DFT results

The reaction NH3(g) → NH2* + H* (dissociative adsorption; NH2 goes to the In atom and H to the N atom) at two bonded surface atoms (bare In and bare N) on clean InN(11-20) surface (slab model with a 1.40 nm² lateral cell) was studied in r2SCAN+rVV10, where its bond distance of the new N-In bond in the product state equals 2.07 angstrom and its bond distance of the new H-N bond in the product state equals 1.02 angstrom.